Calculations on Ni₆BP₂ [P6̄2m] with r²SCAN yield a magnetic moment of 0.00 Bohr magnetons per atom.
With r²SCAN+rVV10, we obtain for CaRu₂SiAs [P4/nmm] a magnetic moment of 0.00 Bohr magnetons per atom.